Simulation summary

Crystal	Symmetry	Functional	Formation energy [eV per atom]
orthorhombic Ca3Rh2Ga3	Pnma	r²SCAN	-0.69